vacancy-compensated Al-doped HfO2 (monoclinic, P21/c) with 12.5% Al on cation sites and 3.12% vacancies on O sites, lattice-matched to the polar phase's (001) plane under +2% biaxial strain, own minimum-energy orientation, cation disorder from a single Hf28Al4O62 SQS
functional: r²SCAN+rVV10
average length of bonds to Hf: 2.114 Å